TiRuSi (Ima2, orthorhombic), geometry optimized at the r²SCAN level, axis convention c < a < b
functional: r²SCAN with spin–orbit coupling + Boltzmann transport with a constant mean free path
remark: not checked against measurements
orbital magnetoresistance with the field perpendicular to the current (three-axis average, field × mean free path = 100 T nm): 1.6 %
orbital magnetoresistance with the field perpendicular to the current (three-axis average, field × mean free path = 1000 T nm): 40 %
orbital LMR at B × MFP = 100 T nm (mean of three axes): 0.59 %
orbital LMR at B × MFP = 1000 T nm (mean of three axes): 13 %

MgZn2-type ScRu<sub>2</sub>, r2SCAN-optimized geometry
functional: r²SCAN + Boltzmann transport with a constant mean free path
remark: not checked against measurements
orbital magnetoresistance with the field perpendicular to the current (three-axis average, field × mean free path = 100 T nm): 2.0 %
orbital magnetoresistance with the field perpendicular to the current (three-axis average, field × mean free path = 1000 T nm): 51 %
orbital LMR at B × MFP = 100 T nm (mean of three axes): 0.93 %
orbital LMR at B × MFP = 1000 T nm (mean of three axes): 17 %

Lu<sub>2</sub>Pd<sub>2</sub>Pb (P4/mbm, tetragonal), r2SCAN-optimized geometry
functional: r²SCAN + Boltzmann transport with a constant mean free path
remark: not checked against measurements
orbital magnetoresistance with the field perpendicular to the current (three-axis average, field × mean free path = 100 T nm): 1.5 %
orbital magnetoresistance with the field perpendicular to the current (three-axis average, field × mean free path = 1000 T nm): 36 %
orbital LMR at B × MFP = 100 T nm (mean of three axes): 0.64 %
orbital LMR at B × MFP = 1000 T nm (mean of three axes): 9.2 %

La4As3 (I-43d), r2SCAN structure
functional: PBEsol + Boltzmann transport with a constant mean free path
remark: not checked against measurements; without dispersion, so weakly bound layers or chains may lie too far apart
orbital magnetoresistance with the field perpendicular to the current (three-axis average, field × mean free path = 100 T nm): 2.6 %
orbital magnetoresistance with the field perpendicular to the current (three-axis average, field × mean free path = 1000 T nm): 70 %
orbital LMR at B × MFP = 100 T nm (mean of three axes): 1.4 %
orbital LMR at B × MFP = 1000 T nm (mean of three axes): 14 %

TiRuGe (Ima2), r2SCAN structure, axes c < a < b
functional: r²SCAN with spin–orbit coupling + Boltzmann transport with a constant mean free path
remark: not checked against measurements
orbital magnetoresistance with the field perpendicular to the current (three-axis average, field × mean free path = 100 T nm): 1.6 %
orbital magnetoresistance with the field perpendicular to the current (three-axis average, field × mean free path = 1000 T nm): 41 %
orbital LMR at B × MFP = 100 T nm (mean of three axes): 0.55 %
orbital LMR at B × MFP = 1000 T nm (mean of three axes): 9.8 %

orthorhombic tungsten monoboride, geometry optimized at the r²SCAN level, axis convention c < a < b
functional: r²SCAN with spin–orbit coupling + Boltzmann transport with a constant mean free path
remark: not checked against measurements
orbital magnetoresistance with the field perpendicular to the current (three-axis average, field × mean free path = 100 T nm): 0.72 %
orbital magnetoresistance with the field perpendicular to the current (three-axis average, field × mean free path = 1000 T nm): 24 %
orbital LMR at B × MFP = 100 T nm (mean of three axes): 0.38 %
orbital LMR at B × MFP = 1000 T nm (mean of three axes): 14 %

hexagonal rhenium diboride, r2SCAN-optimized geometry
functional: HSE06 + Boltzmann transport with a constant mean free path
remark: not checked against measurements
orbital magnetoresistance with the field perpendicular to the current (three-axis average, field × mean free path = 100 T nm): 0.14 %
orbital magnetoresistance with the field perpendicular to the current (three-axis average, field × mean free path = 1000 T nm): 6.2 %
orbital LMR at B × MFP = 100 T nm (mean of three axes): 0.058 %
orbital LMR at B × MFP = 1000 T nm (mean of three axes): 3.4 %

La2MgNi2 (P4/mbm), r2SCAN structure
functional: PBEsol + Boltzmann transport with a constant mean free path
remark: not checked against measurements
orbital magnetoresistance with the field perpendicular to the current (three-axis average, field × mean free path = 100 T nm): 2.2 %
orbital magnetoresistance with the field perpendicular to the current (three-axis average, field × mean free path = 1000 T nm): 46 %
orbital LMR at B × MFP = 100 T nm (mean of three axes): 1.4 %
orbital LMR at B × MFP = 1000 T nm (mean of three axes): 27 %

pyrite-type nickel diphosphide, r2SCAN-optimized geometry
functional: r²SCAN + Boltzmann transport with a constant mean free path
remark: not checked against measurements; its Fermi surface is small, so slight doping could change this greatly; it has a gap, or nearly one, in some functional, so may be no metal
orbital magnetoresistance with the field perpendicular to the current (three-axis average, field × mean free path = 100 T nm): 4.5 %
orbital magnetoresistance with the field perpendicular to the current (three-axis average, field × mean free path = 1000 T nm): 280 %
orbital LMR at B × MFP = 100 T nm (mean of three axes): 0.17 %
orbital LMR at B × MFP = 1000 T nm (mean of three axes): 1.1 %

La<sub>7</sub>Ni<sub>16</sub> (I-42m, tetragonal), r2SCAN-optimized geometry
functional: r²SCAN with spin–orbit coupling + Boltzmann transport with a constant mean free path
remark: not checked against measurements
orbital magnetoresistance with the field perpendicular to the current (three-axis average, field × mean free path = 100 T nm): 3.9 %
orbital magnetoresistance with the field perpendicular to the current (three-axis average, field × mean free path = 1000 T nm): 98 %
orbital LMR at B × MFP = 100 T nm (mean of three axes): 2.0 %
orbital LMR at B × MFP = 1000 T nm (mean of three axes): 37 %

LuPtSn (P-62m, hexagonal), r2SCAN-optimized geometry
functional: r²SCAN with spin–orbit coupling + Boltzmann transport with a constant mean free path
remark: not checked against measurements
orbital magnetoresistance with the field perpendicular to the current (three-axis average, field × mean free path = 100 T nm): 0.43 %
orbital magnetoresistance with the field perpendicular to the current (three-axis average, field × mean free path = 1000 T nm): 15 %
orbital LMR at B × MFP = 100 T nm (mean of three axes): 0.14 %
orbital LMR at B × MFP = 1000 T nm (mean of three axes): 4.0 %

LaRe<sub>2</sub>Si<sub>2</sub> (Imma, orthorhombic), r2SCAN-relaxed structure, a < b < c
functional: r²SCAN with spin–orbit coupling + Boltzmann transport with a constant mean free path
remark: not checked against measurements
orbital magnetoresistance with the field perpendicular to the current (three-axis average, field × mean free path = 100 T nm): 1.6 %
orbital magnetoresistance with the field perpendicular to the current (three-axis average, field × mean free path = 1000 T nm): 57 %
orbital LMR at B × MFP = 100 T nm (mean of three axes): 0.67 %
orbital LMR at B × MFP = 1000 T nm (mean of three axes): 17 %

YRh<sub>2</sub>Si (P6<sub>3</sub>/mmc, hexagonal), r2SCAN-optimized geometry
functional: r²SCAN with spin–orbit coupling + Boltzmann transport with a constant mean free path
remark: not checked against measurements
orbital magnetoresistance with the field perpendicular to the current (three-axis average, field × mean free path = 100 T nm): 5.6 %
orbital magnetoresistance with the field perpendicular to the current (three-axis average, field × mean free path = 1000 T nm): 100 %
orbital LMR at B × MFP = 100 T nm (mean of three axes): 2.1 %
orbital LMR at B × MFP = 1000 T nm (mean of three axes): 22 %

SrRu4Sb12 (Im-3), r2SCAN structure
functional: r²SCAN with spin–orbit coupling + Boltzmann transport with a constant mean free path
remark: not checked against measurements
orbital magnetoresistance with the field perpendicular to the current (three-axis average, field × mean free path = 100 T nm): 2.8 %
orbital magnetoresistance with the field perpendicular to the current (three-axis average, field × mean free path = 1000 T nm): 73 %
orbital LMR at B × MFP = 100 T nm (mean of three axes): 1.1 %
orbital LMR at B × MFP = 1000 T nm (mean of three axes): 17 %

Mg<sub>2</sub>Cu (Fddd, orthorhombic), r2SCAN-relaxed structure, a < b < c
functional: LAK + Boltzmann transport with a constant mean free path
remark: not checked against measurements
orbital magnetoresistance with the field perpendicular to the current (three-axis average, field × mean free path = 100 T nm): 4.1 %
orbital magnetoresistance with the field perpendicular to the current (three-axis average, field × mean free path = 1000 T nm): 87 %
orbital LMR at B × MFP = 100 T nm (mean of three axes): 2.0 %
orbital LMR at B × MFP = 1000 T nm (mean of three axes): 31 %

CaIr<sub>2</sub>B<sub>2</sub> (Fddd, orthorhombic), r2SCAN-relaxed structure, a < b < c
functional: PBEsol + Boltzmann transport with a constant mean free path
remark: not checked against measurements
orbital magnetoresistance with the field perpendicular to the current (three-axis average, field × mean free path = 100 T nm): 1.7 %
orbital magnetoresistance with the field perpendicular to the current (three-axis average, field × mean free path = 1000 T nm): 53 %
orbital LMR at B × MFP = 100 T nm (mean of three axes): 0.85 %
orbital LMR at B × MFP = 1000 T nm (mean of three axes): 15 %